Simulation summary

r²SCAN ΔSCF on r²SCAN+rVV10 geometries run on amorphous SiO2 with 4.1 OH per nm², C atom (in C8H18N2W; bonded to N and 3 C; one of 2 alike) of the adsorbed product of the step O-H* + O-W(NtBu)2(NMe2)* → (O)2W(NtBu)2* + HNMe2 (earlier: W(NtBu)2(NMe2)2 binds at O-H and loses NMe2 as HNMe2), coverage 0.69 per nm² (remark: not checked against measurements; one small patch, and a learned potential made the glass; the surface is metastable, as it has a lower form; the product may have lower forms) finished: core-level C 1s binding-energy shift (relative to C bonded to N and 3 C in gaseous W(NtBu)2(NMe2)2) = 0.04 eV, initial-state part of the C 1s shift (relative to C bonded to N and 3 C in gaseous W(NtBu)2(NMe2)2) = 0.59 eV, final-state (screening) part of the C 1s shift (relative to C bonded to N and 3 C in gaseous W(NtBu)2(NMe2)2) = -0.55 eV
PBEsol ΔSCF on r²SCAN+rVV10 geometries run on pristine (001) facet of C54-type TiSi₂, C atom (bonded to 2 H, C and Ga, and to Ti of the surface) of intact adsorbed GaEt3, coverage 0.64 per nm² (remark: not checked against measurements; the thin slab distorts; the surface is metastable, as it has a lower form; at best metastable, as a reacted form is lower) finished: core-level C 1s binding-energy shift (relative to C bonded to 2 H, C and Ga in gaseous GaEt3, after adding the adsorbate-free surface's work function) = -1.57 eV
HSE06 ΔSCF on r²SCAN+rVV10 geometries run on hydroxylated bixbyite In2O3(111), with 3.4 bridging OH per nm², C atom (in C6H18HfN3; bonded to 3 H and N; one of 6 alike) of the adsorbed product of the step O-H* + Hf(NMe2)4 → O-Hf(NMe2)3* + HNMe2, coverage 0.56 per nm² (remark: not checked against measurements; the product may have lower forms) finished: C 1s XPS chemical shift vs. C bonded to 3 H and one N in gaseous tetrakis(dimethylamido)hafnium = -1.44 eV
RPBE ΔSCF on r²SCAN+rVV10 geometries run on bare (100) face of TiN, C atom (bonded to O and 2 C) of intact adsorbed acetylacetone (enol), coverage 0.86 per nm² (remark: not checked against measurements) finished: core-level C 1s binding-energy shift (relative to C bonded to O and 2 C in gaseous Hacac, 1.25, 1.43 and 1.50 Å from its heavy neighbours, after adding the adsorbate-free surface's work function) = -4.12 eV
PBEsol ΔSCF on r²SCAN+rVV10 geometries run on bare (110) face of NiAl, C atom (bonded to 3 H and N; one of 6 alike) of intact adsorbed SiH(NMe2)3, coverage 1.08 per nm² (remark: not checked against measurements; at best metastable, as a reacted form is lower; the hole is probably overscreened in this small cell) finished: C 1s core-electron binding energy shift (ΔCEBE) from C attached to 3 H and one N in gaseous (Me2N)3SiH, with the substrate's pre-adsorption work function φ added = -0.13 eV
r²SCAN ΔSCF on r²SCAN+rVV10 geometries run on Si(100)-(2×1), with one H on each dimer atom, C atom (in C2H5; bonded to 2 H and C, and to Si of the surface) of reacted C2H4 (turned into C2H5 (with H from the slab, on Si)), coverage 0.85 per nm² (remark: not checked against measurements; other products may be lower) finished: C 1s BE shift (reference: C attached to C and 2 H in C₂H₄ vapor) = -2.06 eV, initial-state contribution to the C 1s core-level shift relative to C bonded to 2 H and C in gas-phase C₂H₄ = 0.27 eV, C 1s final-state shift vs. C with 2 H and one C as nearest neighbors in C₂H₄ vapor = -2.33 eV
r²SCAN ΔSCF run on β-gallium(III) oxide (#12), carbon–chlorine defect pair (C_O–Cl_O), charge -1, on the O site with 4 Ga at 1.87 to 2.07 Å and the O site with 3 Ga at 1.84 to 1.94 Å, atom: C with 4 Ga at 1.88 to 1.95 Å, part of the defect (remark: such values missed their lab check; less sure, as charge may have moved towards the hole) finished: C 1s binding energy minus that of interstitial carbon in charge state +4 = -11.36 eV, final-state contribution to the C 1s core-level shift relative to interstitial C in charge state +4 = -1.25 eV
r²SCAN ΔSCF on r²SCAN+rVV10 geometries run on O(2×1)/Mo(110) with threefold-hollow adsorption at θ_O = 0.5, C atom (in C3H9Si; bonded to 3 H and Si; one of 3 alike) of the adsorbed product of the step SiMe3(NMe2) → SiMe3* + NMe2*, coverage 0.89 per nm² (remark: not checked against measurements; the product may have lower forms; the hole is probably overscreened in this small cell) finished: shift in carbon 1s binding energy, after adding the work function of the surface without adsorbate, from that of C bonded to 3 H and one Si in N,N-dimethyltrimethylsilylamine vapour = -0.25 eV, C 1s final-state shift relative to C bonded to 3 H and Si in gas-phase DMATMS (vacuum-referenced by adding the adsorbate-free surface's work function) = -1.54 eV
PBEsol ΔSCF on r²SCAN+rVV10 geometries run on pristine Ru(0001), C atom (bonded to 3 H and F) of intact adsorbed CH3F, coverage 0.99 per nm² (remark: not checked against measurements) finished: C 1s binding energy shift relative to C bonded to 3 H and F in gas-phase CH₃F, with the work function of the adsorbate-free surface added = -1.90 eV
RPBE ΔSCF on r²SCAN+rVV10 geometries run on clean NiSi(010) (Pnma setting, b the shortest axis), C atom (in CH3; bonded to 3 H, and to Si of the surface; one of 2 alike) of reacted InMe3 (split into CH3In (on Ni and Si) and 2 × CH3 (on Si)), coverage 0.89 per nm² (remark: not checked against measurements; the thin slab distorts; the surface is metastable, as it has a lower form; other products may be lower) finished: C 1s core-electron binding energy shift (ΔCEBE) from C attached to 3 H and one In in gaseous Me3In, with the substrate's pre-adsorption work function φ added = -1.14 eV
PBEsol ΔSCF on r²SCAN+rVV10 geometries run on Si₀.₅Ge₀.₅(100)(2×1) surface with one hydrogen atom bonded to each end of every dimer, C atom (in C2H5; bonded to 2 H and C, and to Si of the surface) of reacted ZnEt2 (split into C2H5Zn (on Ge) and C2H5 (on Si)), coverage 0.82 per nm² (remark: not checked against measurements; one random arrangement of the alloy; other products may be lower) finished: core-level C 1s binding-energy shift (relative to C bonded to 2 H, C and Zn in gaseous ZnEt2) = -0.60 eV
PBEsol ΔSCF on r²SCAN+rVV10 geometries run on bare α-Al2O3(0001), C atom (bonded to H and 2 C; C-C 1.39 to 1.40 Å) of intact adsorbed ZrCp(NMe2)3, coverage 0.73 per nm² (remark: not checked against measurements; partly dissociated, with a bond stretched by over 18%; at best metastable, as a reacted form is lower) finished: core-level C 1s binding-energy shift (relative to C bonded to H, 2 C and Zr in gaseous ZrCp(NMe2)3) = -0.64 eV
r²SCAN ΔSCF on r²SCAN+rVV10 geometries run on fluorinated monoclinic HfO2(-111), with 18.3 F per nm², C atom (bonded to 3 H and Si; one of 3 alike) of intact adsorbed SiMe3(NMe2), coverage 0.76 per nm² (remark: not checked against measurements; the surface is metastable, as it has a lower form; a bond of the surface opens) finished: C 1s binding energy shift vs. C bound to 3 H and Si in gas-phase DMATMS = 1.59 eV, C 1s core-level shift in the initial-state approximation, referenced to C bonded to 3 H and Si in gaseous Me3SiNMe2 = 2.49 eV, relaxation contribution to the C 1s XPS chemical shift (referenced to C with 3 H and one Si as bonded neighbors in TMSDMA vapor) = -0.90 eV
r²SCAN ΔSCF on r²SCAN+rVV10 geometries run on bare RuAl(110), C atom (bonded to 3 H and N; one of 4 alike) of intact adsorbed SiH2(NMe2)2, coverage 1.00 per nm² (remark: not checked against measurements; at best metastable, as a reacted form is lower) finished: core-level C 1s binding-energy shift (relative to C bonded to 3 H and N in gaseous SiH2(NMe2)2, after adding the adsorbate-free surface's work function) = -1.39 eV, initial-state part of the C 1s shift (relative to C bonded to 3 H and N in gaseous SiH2(NMe2)2, after adding the adsorbate-free surface's work function) = 0.88 eV, final-state (screening) part of the C 1s shift (relative to C bonded to 3 H and N in gaseous SiH2(NMe2)2, after adding the adsorbate-free surface's work function) = -2.27 eV
r²SCAN ΔSCF run on 4H-SiC (P63mc), B on Si's site next to interstitial F, 4H polytype, charge 0, on the Si site with 4 C at 1.89 to 1.90 Å, atom: C with 1 F at 1.49 Å and 3 Si at 1.86 to 1.89 Å, 1.5 Å from the defect (remark: such values missed their lab check) finished: C 1s core-level shift relative to the same site in the perfect crystal = 2.05 eV, C 1s core-level shift with respect to the site-averaged pristine bulk value = 2.03 eV, initial-state C 1s binding-energy shift with respect to the corresponding site in the pristine crystal = 1.86 eV, screening contribution to the C 1s binding-energy shift with respect to the corresponding site in the pristine crystal = 0.19 eV
r²SCAN ΔSCF run on carbon (#227), oxygen–tin defect pair (O_C–Sn_C), charge -2, atom: C with 3 C at 1.46 to 1.53 Å and 1 Sn at 2.27 Å, 2.0 Å from the defect (remark: such values missed their lab check) finished: C 1s core-level shift relative to the perfect crystal = -4.68 eV, initial-state contribution to the C 1s core-level shift relative to the perfect crystal = -4.36 eV, ΔEB(C 1s) due to final-state effects (vs. the pristine host) = -0.32 eV
HSE06 ΔSCF run on SiO₂ on 4H-SiC(0001) and (000-1) (model 4), C atom (bonded to 1 C at 1.64 Å and 3 Si at 1.91 to 1.93 Å; 1.3 Å into the 4H-SiC from the interface at the Si face (0001) of 4H-SiC) in a stack (remark: atoms' shifts narrowly missed their lab check; one small model of the interface) finished: C 1s CLS vs. mean BE inside 4H-SiC = 0.74 eV
r²SCAN ΔSCF on r²SCAN+rVV10 geometries run on InGaZnO₄ (amorphous, 6.9 surface OH per nm²), C atom (in C10H14InO4; bonded to 3 H and C; one of 4 alike) of the adsorbed product of the step O-H* + In(acac)3 → O-In(acac)2* + Hacac, coverage 0.86 per nm² (remark: not checked against measurements; one small patch, and a learned potential made the glass; the surface is metastable, as it has a lower form; the product may have lower forms) finished: core-level C 1s binding-energy shift (relative to C bonded to 3 H and C in gaseous In(acac)3) = -0.59 eV, initial-state part of the C 1s shift (relative to C bonded to 3 H and C in gaseous In(acac)3) = 0.29 eV, final-state (screening) part of the C 1s shift (relative to C bonded to 3 H and C in gaseous In(acac)3) = -0.88 eV
r²SCAN ΔSCF on r²SCAN+rVV10 geometries run on pristine Cu(111), C atom (in C2H6N; bonded to 3 H and N; one of 2 alike) of the adsorbed product of the step SiMe3(NMe2) → SiMe3* + NMe2*, coverage 1.14 per nm² (remark: not checked against measurements; the product may have lower forms) finished: shift in carbon 1s binding energy, after adding the work function of the surface without adsorbate, from that of C bonded to 3 H and one N in N,N-dimethyltrimethylsilylamine vapour = -1.38 eV, initial-state C 1s binding-energy shift vs. C bound to 3 H and N in gas-phase (dimethylamino)trimethylsilane, after adding the adsorbate-free substrate's work function = 1.11 eV, C 1s final-state shift relative to C bonded to 3 H and N in gas-phase DMATMS (vacuum-referenced by adding the adsorbate-free surface's work function) = -2.49 eV
RPBE ΔSCF on r²SCAN+rVV10 geometries run on (2×2) phase of fcc-site O on Ir(111) at 1/4 ML coverage, C atom (in CO; bonded to O, and to O of the surface) of reacted dicobalt hexacarbonyl tert-butylacetylene (split into C10H10Co2O4 (on Ir), CO (on Ir and O) and CO2 (with O from the slab, with no bond to the surface)), coverage 0.98 per nm² (remark: not checked against measurements; other products may be lower) finished: core-level C 1s binding-energy shift (relative to C bonded to O and Co in gaseous CCTBA, after adding the adsorbate-free surface's work function) = 1.07 eV
RPBE ΔSCF on r²SCAN+rVV10 geometries run on uncovered (111) face of CoSi₂ with a terminal silicon–cobalt–silicon trilayer, C atom (in C6H18N3Si; bonded to 3 H and N; one of 6 alike) of reacted SiH(NMe2)3 (split into C6H18N3Si (on Co and Si) and H (on Co)), coverage 0.91 per nm² (remark: not checked against measurements; other products may be lower) finished: C 1s core-electron binding energy shift (ΔCEBE) from C attached to 3 H and one N in gaseous (Me2N)3SiH, with the substrate's pre-adsorption work function φ added = -0.06 eV
r²SCAN ΔSCF on r²SCAN+rVV10 geometries run on bare Al(111), C atom (in C2H5Zn; bonded to 3 H and C) of reacted ZnEt2 (split into C2H5Zn (on Al) and C2H5 (on Al)), coverage 0.91 per nm² (remark: not checked against measurements; other products may be lower; a charge-transfer final state, so the main line may lie higher) finished: C 1s core-level shift vs. C bonded to 3 H and C in gaseous DEZ (adsorbate-free surface work function added) = -1.76 eV, final-state (screening) part of the C 1s shift (relative to C bonded to 3 H and C in gaseous ZnEt2, after adding the adsorbate-free surface's work function) = -1.80 eV
RPBE ΔSCF on r²SCAN+rVV10 geometries run on pristine Pt(111), C atom (in C9H9O3Ru; bonded to O and Ru) of the adsorbed product of the step Ru(dmbd)(CO)3 → C9H9O3Ru* + H* (Ru(dmbd)(CO)3 dissociates at a C-H bond of one of the diene's methyls; dmbd = 2,3-dimethylbutadiene), coverage 0.94 per nm² (remark: not checked against measurements; the program warned about the relaxation's electronic state; the product may have lower forms) finished: C 1s CLS with the bare-surface work function added, vs. gaseous Ru(dmbd)(CO)₃ (C site bonded to O and Ru) = -0.96 eV